Simulation summary

Ca2Rh2Ag (Immm) / PBEsol+DMFT / long-time d-shell moment in the paramagnet (maximum over sites): 0.166 μ_B / maximum equal-time d-shell moment: 1.072 μ_B / mass enhancement factor: 1.266
Li$_{2}$HgSiS$_{2}$Se$_{2}$ (C2) / PET-OMat-S (machine-learned potential) (remark: without LO-TO splitting) / highest optical phonon frequency at Γ: 498 cm⁻¹